At2 Cd1 in R$\bar{3}$m, 2D form, 1 layer by LDA -> m$_{e}$* 0.37 m_0
At1 F1 Ra1 in P4/nmm by HISS -> m$_{e}$* 0.22 m_0
S2 Se8 Sn4 Zr1 in Cm by r²SCAN-L -> m$_{e}$* 0.66 m_0
C2 Mg1 N4 Zn1 in I2$_{1}$2$_{1}$2$_{1}$ by PBEsol -> m$_{e}$* 0.80 m_0
Ba4 S3 Si2 Te5 in P1 by SCAN -> m$_{e}$* 0.65 m_0
MgHgI2 in R-3m by r²SCAN -> m$_{e}$* 0.43 m_0
At3 Sb1 in R$\bar{3}$ by v2-sregTM -> m$_{e}$* 0.33 m_0
F8 Si1 Sr2 in C2/m by r²SCAN -> m$_{e}$* 0.57 m_0
Ag2Zn2TeO6 in C2/m by r²SCAN -> m$_{e}$* 0.45 m_0
Al2 N1 P1 in Pmc2$_{1}$ by LDA -> m$_{e}$* 0.25 m_0
Be1 C1 Mg1 in F$\bar{4}$3m by r²SCAN+D3(BJ) -> m$_{e}$* 0.29 m_0
Ba3 S2 Se2 Sr3 Te2 in P2/m by GLLB-SC -> m$_{e}$* 0.41 m_0
Al4 As1 In1 P3 Sb1 in Cm by r²SCAN (remark: doubtful) -> m$_{e}$* 0.35 m_0
CoIrSb2P2 in Pc by r²SCAN -> m$_{e}$* 0.49 m_0
Cl1 F1 H8 N2 in F$\bar{4}$3m by MS2 -> m$_{e}$* 0.45 m_0
Be1 Ge1 Sb2 in I$\bar{4}$2d by r²SCAN (remark: doubtful: the gap is so narrow that the bands may be inverted) -> m$_{e}$* 0.27 m_0
Mo2 S4 Te2 W1 in Cm by SOGGA -> m$_{e}$* 0.57 m_0
Fe2 Ge1 Hf1 in Fm$\bar{3}$m by TASK (remark: doubtful) -> m$_{e}$* 1.19 m_0
Co1 I3 in R$\bar{3}$, 2D form, 1 layer by PBEsol (remark: doubtful) -> m$_{e}$* 6.10 m_0
SrScCuTe3 in Cmcm by r²SCAN -> m$_{e}$* 0.62 m_0
F4 H2 Hf1 K2 in Amm2 by LDA -> m$_{e}$* 0.99 m_0
Ag1 As2 K2 Li1 Rb2 in P$\bar{1}$ by HLE16 -> m$_{e}$* 0.32 m_0
F2 O6 P2 Ti1 in P$\bar{3}$m1, 2D form, 1 layer by HSE06+D3 -> m$_{e}$* 0.99 m_0
Ge1 Mg2 O4 in Pbam by r²SCAN -> m$_{e}$* 0.34 m_0
Ag2 Ba1 Se2 Si1 Te2 in C2 by TASK -> m$_{e}$* 0.47 m_0
AgCd2AlS4 in I-42m by LDA -> m$_{e}$* 0.17 m_0
Al2 Si1 Te1 in I$\bar{4}$2d by optB88-vdW (remark: doubtful) -> m$_{e}$* 0.36 m_0
Cd1 Cu2 S2 Si1 Te2 in Fmm2 by PBEsol -> m$_{e}$* 0.14 m_0
Ag1 O1 Se1 Y1 in R$\bar{3}$m by HISS -> m$_{e}$* 0.37 m_0
O10 S1 Se1 Sn2 in C2 by r²SCAN -> m$_{e}$* 0.51 m_0
Ba4S3O in P-43m by AM05 -> m$_{e}$* 0.39 m_0
Ni1 O6 V2 in Amm2 by r²SCAN+rVV10 (remark: doubtful) -> m$_{e}$* 2.32 m_0